Calculated properties

ordered MnS₀.₅Te₀.₅ [Pm, #6] by PET-OMat-S (machine-learned potential) (remark: doubtful: it relaxed to a cell whose proportions differ from the given one's by over 8%) → volume per atom 26.3 Å³/atom